r2SCAN predicts that Nb3Mo9Mn8C4 (R32) has a ρ of 8.22 g/cm^3, an energy above the convex hull of competing phases of 112 meV atom⁻¹, a cohesive energy (E_coh) of 5.33 eV per atom and an electronic density of states at the Fermi level N(EF) of 0.68 per eV per atom.